{"compound": "reaction Rh(cod)(Cp)* → Rh(cyclo[CH2CH2CHCHCH2CHCHCH])(Cp)* + H* on Rh(111) precovered with 5.1 O per nm²", "system": "1.57 nm² cell, cod: 1,5-cyclooctadiene", "method": "harmonic transition-state theory on RPBE//rev-vdW-DF2", "remark": "any barrier to entering the layer is left out; may be too fast, as any rise to the separated fragments isn't counted", "log₁₀ of the reaction probability per gas-surface collision at 300 °C, without blocking by the layer": -10.4}
{"compound": "dissociation of adsorbed MoCl4 into adsorbed MoCl3 and Cl on Cl-precovered Mo(110) (5.3 Cl atoms per nm²)", "system": "slab cell with a surface area of 1.12 nm²", "method": "harmonic transition-state theory on r2SCAN+rVV10//rev-vdW-DF2", "remark": "the same calculation in rev-vdW-DF2 missed its lab check on clean surfaces' barriers; the layer rearranges into a higher form than its reference, and a lower one may exist; may be too fast, as any rise to the separated fragments isn't counted; further bonds break past the saddle", "log₁₀ of the reaction probability per gas-surface collision at 300 °C, without blocking by the layer": 0.0}
{"compound": "surface reaction O2(ads) → 2 O(ads) on Ir(111) with 1.9 preadsorbed EtCp ligands per nm²", "system": "slab cell with a surface area of 1.61 nm²", "method": "harmonic transition-state theory on rev-vdW-DF2", "remark": "this method missed its lab check on clean surfaces' barriers; any barrier to entering the layer is left out", "log₁₀ of the reaction probability per gas-surface collision at 300 °C, without blocking by the layer": 0.0}
{"compound": "reaction Ru(PhEt)(chd)* → Ru(cyclo[C(CHCH3)CHCHCHCHCH])(chd)* + H* on Ru(0001) precovered with 5.0 O per nm²", "system": "1.59 nm² cell, PhEt: ethylbenzene, chd: 1,3-cyclohexadiene", "method": "harmonic transition-state theory on RPBE//rev-vdW-DF2", "remark": "any barrier to entering the layer is left out; may be too fast, as any rise to the separated fragments isn't counted", "log₁₀ of the reaction probability per gas-surface collision at 300 °C, without blocking by the layer": -15.5}
{"compound": "Al(C2H5)3* dissociation to Al(C2H5)2* + C2H5* on the Al termination of θ-CuAl2(001) at a precoverage of 21.9 Cu atoms nm⁻²", "system": "slab cell with a surface area of 1.46 nm²", "method": "harmonic transition-state theory on rev-vdW-DF2", "remark": "this method missed its lab check on clean surfaces' barriers; the layer has a lower arrangement that the search missed; the surface itself rearranges; counts from the reactant's rearranged layer; the layer is metastable; may be too fast, as any rise to the separated fragments isn't counted", "log10 γ at 300 °C, γ = reaction probability per gas-surface collision": 0.0}